Simulation summary

With DFT-PBEsol, we obtain for rhombohedral CaIrGaAl (R3m, no. 160) a C13 of 28.22 GPa, a C33 of 92.95 GPa, a C44 of 24.81 GPa, an intraband plasma frequency ωp (isotropic average) of 4.394 eV, an ab-plane unscreened plasma frequency of 5.287 eV and a c-axis Drude plasma frequency of 1.421 eV.
With DFT-PBEsol, we obtain for tetragonal MgHgSn₂P₄ (I4̄, no. 82) a C13 of 51.34 GPa, a C33 of 85.69 GPa, a C44 of 38.04 GPa, an isotropic Poisson ratio (VRH) of 0.307, an aggregate compressional wave velocity VP of 4.536 km s⁻¹ and an aggregate shear-wave velocity VS of 2.391 km s⁻¹.
With DFT-PBEsol, we obtain for rhombohedral Y₂AgC (R3̄m, no. 166) a C13 of 58.86 GPa, a C33 of 114.6 GPa, a C44 of 34.13 GPa, an intraband plasma frequency ωp (isotropic average) of 3.524 eV, an ab-plane unscreened plasma frequency of 3.891 eV and a c-axis Drude plasma frequency of 2.640 eV.
Calculations on PtAuZn (I4mm) with DFT-PBEsol yield a C13 of 170.7 GPa, a C33 of 202.9 GPa, a C44 of 62.98 GPa, an intraband plasma frequency ωp (isotropic average) of 7.105 eV, an ab-plane unscreened plasma frequency of 6.935 eV and a c-axis Drude plasma frequency of 7.432 eV.